DFT results

Compound & Case & Theory & Remark & Reaction energy before product desorption, relative to the separated reactants [eV] \\
\hline
β-Si3N4(0001) with 6.0 OH and 6.0 NH per nm², carrying the product of O-H* + Ru(PhEt)(Et-chd) → O-Ru(PhEt)(Et-chd·H)* & reaction Ru(PhEt)(Et-chd·H)* + H2 → RuH(PhEt)(Et-chd·H)* + H* (with that H on an atom that held the fragment), cell footprint 1.50 nm² & ωB97M-V//r2SCAN+rVV10 & not checked against measurements; a product has no bond to the surface, and might desorb; other bonds change too; the slab has a lower form & -0.76 \\